Task: estimate the CHGNet 0.3.0 (machine-learned potential) result for In$_2$AlAsSb$_2$ in Pm (-0.5% equibiaxial strain in (010)).
Answer: energy relative to the unstrained cell 0.214 meV/atom and mean in-plane stress, positive in tension -0.129 GPa